Calculated properties

Task: estimate the HISS result for Tl2InH3F6 [C2/m] (remark: doubtful: it includes the strain energy of another functional's geometry).
Answer: ΔH_mix relative to TlHF2 (R-3m) and InHF2 (R-3m) -0.097 meV/atom

Task: estimate the HSE06 result for TlIn2H3F6 [C2/m] (remark: doubtful: it includes the strain energy of another functional's geometry).
Answer: ΔH_mix relative to TlHF2 (R-3m) and InHF2 (R-3m) -0.152 meV/atom